Calculated properties

Task: estimate the LDA result for Cu2Te (No. 12).
Answer: ρ 8.03 g cm⁻³, formation energy with respect to competing phases 9 meV per atom and electronic DOS g(EF) 0.23 per eV per atom
In experiments on Cu2Te (hexagonal, P6/mmm), the density is 7.27 g/cm³.

Task: estimate the r2SCAN+rVV10 result for BaAl2Si4S12 (No. 124).
Answer: ρ 2.29 g cm⁻³ and crystal binding energy relative to isolated atoms 4.56 eV atom⁻¹

Task: estimate the r²SCAN result for CaLaSc3RuSn2 (No. 123).
Answer: bulk modulus 64 GPa

Task: estimate the r2SCAN+rVV10 result for the (101) Rb2Cd2BrCl5 surface (No. 26).
Answer: specific surface energy 0.38 J/m2